Simulation summary

ordered Sr0.25Ca0.75SnO3 (No. 6) was studied in r2SCAN, where its rate of change of the band gap with pressure equals 59.9 meV/GPa, its theoretical band-gap deformation potential dE_g/d ln V equals -9.87 eV, its theoretical dE_g^dir/d ln V equals -10.3 eV and its bulk modulus B equals 165 GPa.

Within r2SCAN+rVV10, NaICl4 (C2/c) is found to have an atomic volume of 29.5 Å3/atom.

Within r2SCAN+rVV10, O8Tc2Zn (No. 164) is found to have a formation energy of -1.52 eV/atom.

AsIrP (No. 14) was studied in r2SCAN, where its electron effective mass perpendicular to the bc plane equals 0.83 m₀, its electron effective mass m_e* along the c direction equals 1.4 m₀ and its conduction-band effective mass along b equals 1.4 m₀.